Calculated properties

Formula, Symmetry, System, Method, Remark, Result
Bi2CoO4, P-421c, -, r2SCAN+U, -, largest atomic moment 2.50 μB; magnetisation 0.00 T; lead of parallel spins over the best other order -7 meV per magnetic atom
GdCuO3, R-3c, -, r2SCAN+U, -, net magnetic moment 0.00 μB per atom
RbBiO₂ (rubidium bismuth oxide), C2/c, -, the Bethe-Salpeter equation (on r2SCAN's bands), -, binding energy of the lowest singlet exciton by the Bethe-Salpeter equation 0.763 eV; height of the first bright exciton above the lowest singlet 451 meV; separation of the lowest singlet from the first that isn't dark 451 meV; total oscillator strength of the first bright exciton 0.14 per nm³; best-polarised oscillator strength of the first bright exciton 0.4 per nm³; height of the lowest singlet exciton above the lowest triplet 249.6 meV
intermetallic TaNi₂Pd, P2₁/m, -, DFT (r2SCAN), -, bulk modulus 235 GPa
Sr7CuIr16O48, P31m, -, DFT (r2SCAN), -, density 7.46 g/cm³; energy above competing phases 41 meV/atom; cohesive energy 5.01 eV/atom
CaTiTeO₆, P2₁, -, DFT (r2SCAN), -, net magnetic moment 0.00 μB per atom
Li3Lu3Pd4Te14, P3m1, (0001) surface, r2SCAN+rVV10, -, surface energy 0.16 J/m²
hafnium tetrachloride, P2/c, S_Cl defect, "the study of a defect (r2SCAN+rVV10, against HSE06's band edges)", -, "defect's formation energy in mid-gap, under the growth that favours it 1.04 eV"
Ba₃HfO₅ (barium hafnium oxide), P4/mmm, -, G0W0 with spin-orbit coupling, -, computed band gap 4.49 eV
intermetallic Lu₂Be₁₇, R3̄m, -, DFT (r2SCAN), -, formation energy -0.17 eV per atom
Fe₃Te₄ (iron telluride), C2/c, (311)-oriented surface, DFT (r2SCAN), perhaps lowered by a distortion, surface energy 0.38 J/m²
MnFe4Si3, Im-3m, neutral Fe vacancy, DFT (r2SCAN), -, change of the net moment by a vacancy -2 μB
Nb2CrBC2, Cmcm, -, DFT (r2SCAN), -, largest atomic moment 0.83 μB; magnetisation 0.00 T; size of the spin polarisation at Fermi level 0.00 %; lead of parallel spins over the best other order -29 meV per magnetic atom
Zr₂N₂Te, P6₃/mmc, -, r2SCAN+rVV10, -, density 6.76 g/cm³; energy above competing phases -67 meV/atom; cohesive energy 6.52 eV/atom; states at Fermi level 0.09 per eV per atom
K₃Er₂(PO₄)₃, C2/c, Hᵢ defect, "r2SCAN, against HSE06's band edges", 4f levels left out, "defect's donor level, below the conduction-band bottom 2.82 eV; defect's acceptor level, above the valence-band top 4.09 eV; defect's deepest level, from the nearer band edge 2.82 eV; formation energy of interstitial H⁺ at the valence-band top, from H2 gas -1.92 eV"
Co₂HfSi (cobalt hafnium silicide), Fm3̄m, -, DFT (r2SCAN), -, density 10.39 g/cm³; energy above competing phases 70 meV/atom; cohesive energy 5.69 eV/atom; states at Fermi level 0.17 per eV per atom
BaPbTi₂O₆ (barium lead titanium oxide), I4mm, -, DFT (r2SCAN), -, net magnetic moment 0.00 μB per atom
Ag₈Ta₇TeF₄₈, Amm2, -, DFT (r2SCAN), the magnetic order is undecided, net magnetic moment 0.02 μB per atom
B2 TiRe(110) slab, -, -, DFT (r2SCAN), -, work function 4.73 eV
Mg3HfBe2B26, P-1, -, hybrid DFT (HSE06), -, computed least direct gap 1.12 eV; computed band gap with spin-orbit coupling 1.05 eV
Ca₆Sb₂Te₃, C2/m, -, r2SCAN+rVV10, -, volume 35.6 Å³ per atom
chalcopyrite BeSiSb2, I-42d, (111) surface, r2SCAN+rVV10, may be polar, surface energy 1.02 J/m²
Zn₂P (zinc phosphide), P3̄m1, -, DFT (r2SCAN), -, volume 18.4 Å³ per atom
NaMg₅Cr₄Si₅O₂₀(AsO₄), I4̄c2, -, r2SCAN+U, -, net magnetic moment 0.00 μB per atom
FeAl₆Ge₄S₁₂, I4̄3m, -, r2SCAN+rVV10, -, density 2.83 g/cm³; energy above competing phases 264 meV/atom; cohesive energy 4.16 eV/atom
TlRh₂O₄ (thallium rhodium oxide), P2₁/m, (001)-oriented surface, DFT (r2SCAN), -, surface energy 0.19 J/m²
pyrochlore Lu2Ge2O7, Fd-3m, -, DFT (r2SCAN), -, density 8.53 g/cm³; energy above competing phases -41 meV/atom; cohesive energy 6.14 eV/atom
PdAg2Se, Cmcm, "(110) surface, slab: large", DFT (r2SCAN), -, adsorption energy of O by r2SCAN 2.30 eV; adsorption energy of OOH by r2SCAN 3.67 eV; adsorption energy of O less that of OOH by r2SCAN -1.37 eV
SnGe6As, P-3m1, -, DFT (r2SCAN), -, volume 24.1 Å³ per atom
Be₂TeSe, Pna2₁, carriers: holes, "HSE06 with spin-orbit coupling where it matters, averaged at 300 K, over all directions", -, mean hole mass in HSE06 0.52 mₑ
KIr₂O₄ (potassium iridium oxide), Pmmn, -, DFT (r2SCAN), -, density 7.73 g/cm³; energy above competing phases 54 meV/atom; cohesive energy 4.81 eV/atom; states at Fermi level 0.52 per eV per atom
Ga₃BAs₄, I4̄2m, -, DFT (r2SCAN), -, density 5.36 g/cm³; energy above competing phases 81 meV/atom; cohesive energy 3.56 eV/atom